First-principles data

Crystal; Space group; Theory; Theoretical E_g (direct) [eV]; Theoretical E_g^SOC [eV]
cubic Sn₃PbTe₄; Pm3̄m, no. 221; HSE06 hybrid DFT; 0.21; 0.00